DFT results

formula	symmetry	functional	density ρ [g/cc]	decomposition energy ΔEd (compound minus competing phases) [meV atom⁻¹]	cohesion energy [eV/atom]	N(EF) [per eV per atom]	lab value
GeSeTh	I4/mmm	r2SCAN	8.76	-97	5.57	0.16	GeSeTh (P4/nmm): density = 8.91 g/cm³ (from X-ray cell)
BRh3	Cmcm	r2SCAN	11.06	20	5.82	0.96	-